{"formula": "Li1 Rb1 S2 Zn1", "sg": "C2/c, no. 15", "xc": "r2SCAN+D3(BJ)-ATM", "calculated Eg [eV]": 3.3}